Calculated properties

Crystal, Case, Functional, Remark, ⁶⁹Ga A-tensor eigenvalue of least magnitude [MHz], Intermediate-magnitude principal value of the ⁶⁹Ga hyperfine tensor [MHz], ⁶⁹Ga A-tensor eigenvalue of largest magnitude [MHz]
GaN, "Mg_Ga–Mn_Ga, charge 0, spin 3/2, about Cs symmetry, nucleus: Ga with 4 N at 1.94 to 1.98 Å, 3.18 Å from the atom with the most spin, mean of 2 alike", HSE06, the isotropic part lacks core polarization, 28.0, 28.1, 33.4